Simulation summary

* ScRh2Ga9 [I4/m, no. 87]: r²SCAN total magnetic moment per atom 0.00 μ_B/atom
* full-Heusler Ni2ZrGa: r²SCAN total magnetic moment per atom 0.00 μ_B/atom
* Mg4Ta2WAu5 [P4/mmm]: GGA-PBEsol total magnetic moment per atom 0.00 μ_B/atom
* Sc3ZnAl7Ge [I4/mmm, no. 139]: r²SCAN total magnetic moment per atom 0.00 μ_B/atom
* MgHf3Co4Sb4 [P-43m, no. 215]: r²SCAN (remark: the magnetic order is undecided) total magnetic moment per atom 0.13 μ_B/atom
* Sr3SnSe2S2 [P4mm, no. 99]: r²SCAN+rVV10 total magnetic moment per atom 0.00 μ_B/atom
* Sc3AsSe3 [I4132, no. 214]: r²SCAN+rVV10 total magnetic moment per atom 0.00 μ_B/atom
* Ag2InGaTe2Se2 [Pc, no. 7]: r²SCAN total magnetic moment per atom 0.00 μ_B/atom
* CdIn [I41/a, no. 88]: r²SCAN total magnetic moment per atom 0.00 μ_B/atom
* FePtSb6 [Pn-3, no. 201]: r²SCAN total magnetic moment per atom 0.00 μ_B/atom
* Ba6LaY(BO3)6 [R-3, no. 148]: r²SCAN total magnetic moment per atom 0.00 μ_B/atom
* Ag2MgTe2 [P-3m1, no. 164]: r²SCAN+rVV10 total magnetic moment per atom 0.00 μ_B/atom